Calculated properties

With v2-sregTM, we obtain for hexagonal hafnium tantalum aluminum carbide Hf3TaAl2C2 (P-6m2) a computed band gap of 0.0 eV.

Calculations on Ba2AlP2 (Cmc21) (on the lattice of Ba2InP2) with optB88-vdW (remark: doubtful) yield a density of states within about 0.2 eV of the Fermi level of 0.323 states/eV per atom.

In experiments on Fe2O3 (α (hematite), R-3c) at ambient pressure, the saturation moment per atom is 0.002 μB (in a saturating field, along perpendicular to [111], weak ferromagnetic moment of canted antiferromagnet). With PBEsol, we obtain for hematite (Fe2O3) (at 5 gigapascals) a net magnetic moment of 0.4 μB/atom.

Calculations on triclinic C12H4F4Cl2O2 (P-1) (at 4 gigapascals) with M06-SX yield a computed smallest direct gap of 2.546 eV.

With SevenNet-0 (machine-learned potential), we obtain for orthorhombic Co3Cu5 intermetallic (Pmm2) a formation energy of 0.1 eV/atom.

With HSE06, we obtain for Li8WSe3O16 (P2) a computed band gap of 4.4 eV.

Calculations on Y2ScInP4 (I-4m2) with PET-MAD-S 1.6 (machine-learned potential) yield an elastic constant C44 of 32.66 GPa, a Poisson's ratio (Hill average) of 0.274, a longitudinal speed of sound in a polycrystal of 5.761 km/s, a transverse speed of sound in a polycrystal of 3.216 km/s and an elastic Debye temperature of 382.5 K.

Calculations on monoclinic cesium calcium manganese telluride Cs2CaMn2Te4 (C2/m) with r²SCANh yield a computed smallest direct gap of 2.955 eV and a largest spin moment on one atom of 4.404 μB.